compound, case, method, remark, "E(+1/0) − Ev, 1L-MoS2 [eV]"
interstitial O atom close to the interface of amorphous Al2O3 with single-layer MoS2, "in a-Al2O3 2.1 Å from interface 1, nearest neighbours 1 Al + 1 O when q = +2, 2 Al + 1 H when q = -2", r²SCAN+rVV10, one site in one model; one charge is only metastable; the glass itself may hold the carrier; its depth differs with its charge; the same calculation in HSE06 missed its lab check, -0.45